Ni2Al5, (001) film, with a thickness of about 10 Å | PBEsol | work function 4.48 eV
Sn3Se4 (001) in C2/m, film thickness 6.2 Å | r2SCAN+rVV10 | conduction band minimum below the vacuum level 4.06 eV
SrW2O6 in C2/m, neutral oxygen vacancy (site 1 of 2), 27-atom supercell, elemental reference states | r2SCAN+rVV10 (remark: doubtful: it includes the strain energy of another functional's geometry) | E_f 5.69 eV
Au2CuSn3 (010) in Cmcm, film thickness 11.2 Å | HSE06 (remark: doubtful: it includes the strain energy of another functional's geometry) | surface formation energy 0.68 J/m²
Ta2AuAl (110) in P4mm, film thickness 10.1 Å | PBEsol | DOS within ~0.2 eV of EF 0.672 states/eV per atom
LaTaN2O in Pbcm, neutral interstitial oxygen, 40-atom supercell, elemental reference states | r2SCAN | E_f -0.25 eV
ordered TiTa0.5Nb0.5C2 (110) in P4mm, film thickness 11.0 Å | r2SCAN | DOS within ~0.2 eV of EF 0.286 states/eV per atom
TiS2 in C2/m, sheet, N = 2 layers | r2SCAN+D3(BJ) | conduction band minimum below the vacuum level 5.86 eV
BiSb2GaSe6, cadmium at the gallium position in a sheet, on 1 of 4 sublattice sites | SOGGA (remark: doubtful) | total magnetic moment per cell 0.355 μ_B | maximum local spin moment 0.026 μ_B
FePt4 in I4/m | SevenNet-l3i5 (machine-learned potential) (remark: without LO-TO splitting) | ω_max(Γ) 170 1/cm
PuSi2 in P6/mmm, neutral silicon vacancy, 36-atom simulation cell | PBEsol+SOC (remark: not the ground state) | DOS within ~0.4 eV of EF 1.703 states/eV per atom | maximum local spin moment 4.329 μ_B | largest magnitude of the atomic orbital moment μL 2.459 μ_B
Ti12SnPb3 in Imm2 | r2SCAN+rVV10 | heat of formation -0.20 eV per atom
ordered Sr0.75Ca0.25FeO3 in Amm2, barium at the strontium position (site 3 of 3), on 1 of 6 sublattice sites | OFR2 (remark: doubtful: it includes the strain energy of another functional's geometry) | substitution energy 0.45 eV
Ru7Ni3 in P-6m2, cobalt at the ruthenium position (site 2 of 4), 14.3% Co-doped | r2SCAN | length of lattice vector a 2.656 Å | lattice parameter c 20.53 Å | mean distance between the dopant and its 12 nearest neighbours 2.606 Å | volumetric strain based on volume per atom -1.960 %
CsKTe3 in Cmc21 | MS2 | volume 41.6 A^3/atom
CaAuGa in C2/m | HSEsol | calculated band gap 0.00 eV